Calculated properties

crystal	symmetry	case	theory	remark	result
As4Te3	R-3m	at 1.5 GPa	rVV10	without LO-TO splitting	maximum zone-center phonon frequency (no LO-TO splitting) 216 1/cm
YScIn2N4 (yttrium scandium indium nitride)	I4/mmm, No. 139	P = 8 GPa	GGA-PBEsol	-	lowest q = 0 optical phonon frequency ν_opt (minus sign if imaginary) 110.2 1/cm
intermetallic ZrNiAuAl	P-3m1, No. 164	-	r²SCAN	-	volume per atom 16.5 Å³ per atom
Al2BNP2	Cm, No. 8	-	GGA-PBEsol	-	Debye temperature from elastic constants 732.7 K
ordered WS1.25Se0.75	P3m1, No. 156	P = 1.5 GPa	HSE06+D3(BJ)	-	calculated direct band gap 1.328 eV
ordered InTe0.25Se0.5S0.25	Cm, No. 8	-	SevenNet-0+D3(BJ) (machine-learned potential)	-	heat of formation -0.45 eV per atom
Sr2SnF8	C2/m	-	r²SCAN	-	conduction-band effective mass 0.74 m0
ordered Sn0.125Ge0.625Si0.25	Pmm2, No. 25	-	GGA-PBEsol	-	volume per atom 23.4 Å³ per atom